DFT results

| Formula | Space group | System | Method | Remark | Result |
|---|---|---|---|---|---|
| HfIn2MgO6 | #148 | - | DFT (PBEsol) | doubtful: the cells may differ in a second way, such as a distortion that only some of them made, so their differences needn't come from the stated change | G_VRH 73.30 GPa; Hill Young's modulus EH 186.6 GPa; c11 259.7 GPa; c12 109.3 GPa; c13 74.75 GPa; c33 209.8 GPa |
| MnRaSeO6 | #149 | external pressure of 6 GPa | SCAN | - | net magnetization 0.33 μB/atom |
| BaSrAl4O8 | P-31m | - | WC | - | me* 0.39 m₀ |
| BaCa3Rh6Cu2 | R3m | -3.6% uniaxial strain along [0001] | HSE12s | - | average DOS within approximately ±0.4 eV of the Fermi level 0.549 states/eV per atom; E(ε) − E(0) 9.596 meV atom⁻¹; stress along the uniaxial loading direction (positive for tension) -4.781 GPa |
| 2H-NbSe2 | P63/mmc | +2% uniaxial strain along [11-20] | TPSS | - | average DOS within approximately ±0.2 eV of the Fermi level 0.956 states/eV per atom |
| VTiN2 | #166 | -2.25% biaxial strain in (0001), no Poisson relaxation | DFT (PBEsol) | - | average DOS within approximately ±0.2 eV of the Fermi level 0.547 states/eV per atom; E(ε) − E(0) 22.24 meV atom⁻¹; average in-plane stress (σxx + σyy)/2 (tensile > 0) -18.39 GPa |
| CaWSe4 | P2/c | - | r2SCAN meta-GGA | - | mean atomic volume 25.5 Å³/atom |
| CaSbO3 | #12 | - | SevenNet-l3i5 (machine-learned potential) | - | bulk modulus B 125 GPa |